Si(100)-(2×1):Cl with Cl–Si–Si–Cl dimers, surface Cl atom (bonded to Al of the adsorbate; 2.5 Å above the adsorbate-free surface's top heavy atom) beside reacted AlMeCl2 (split into AlCl3 (with Cl from the slab, with no bond to the surface) and CH3 (on Si)), coverage = 0.85/nm2 by r²SCAN ΔSCF on r²SCAN+rVV10 geometries (remark: its lab check passed, but had no case like this; other products may be lower) → Cl 2p3/2 binding energy (referenced to the vacuum level of the adsorbate-free surface, calibrated to one measured line) 204.85 eV